Sc2IrSi in Amm2, #38 was studied in r²SCAN, where its mean Bader basin volume V_Bader of Sc equals 11.3 Å3, its mean Bader basin volume V_Bader of Ir equals 29.6 Å3 and its mean Bader basin volume V_Bader of Si equals 22.0 Å3.